DFT results

| Compound | Space group | Method | Theoretical band gap [eV] |
|---|---|---|---|
| MoSe₄Ti | C2/m | HSE03 | 0.00 |